| Crystal | Space group | Case | Method | Remark | Effective mass of electrons [m_e] |
|---|---|---|---|---|---|
| trigonal RbInBiH | P3m1 | - | HSE | - | 0.04 |
| tetragonal CClN | I4mm | at 1.5 GPa | HSE06+D3 | doubtful: two programs disagree under rVV10 | 1.10 |
| rhombohedral KTaF₆ | R3̄m | - | GGA-PBEsol | doubtful | 5.97 |
| orthorhombic GaVO₄ | Cmcm | - | r²SCAN | - | 3.26 |